Compound & Space group & Functional & Formation energy [eV/atom] & experiment \\
\hline
hexagonal Li17Sr2 & P6/mmm & r2SCAN & 0.0 & - \\
trigonal MoGaGe & P3_212 & r2SCAN & -0.1 & - \\
FeAl & Pm-3m & PBE & -0.3 & formation enthalpy = -51.04 kJ/mol (298 K) \\
tetragonal Fe2O(AsO4) & I4_1/amd & r2SCAN & -1.5 & - \\
tetragonal GdScSi & I4/mmm & PBE & -0.7 & - \\
rhombohedral Ba2NiTeO6 & R-3m & r²SCAN+U & -2.2 & - \\
Ba3Tm4O9 & R32 & r2SCAN & -3.6 & - \\
NaCaV2O6 & C2/m & r2SCAN & -2.7 & - \\
NaLaHg2F8 & I422 & r2SCAN & -2.8 & - \\
La4CuCd3 & P4/mmm & r2SCAN & -0.3 & - \\
SrRu2As2 & I4/mmm & r²SCAN+rVV10 & -0.8 & - \\
rutile TaO2 & P42/mnm & r2SCAN & -2.8 & - \\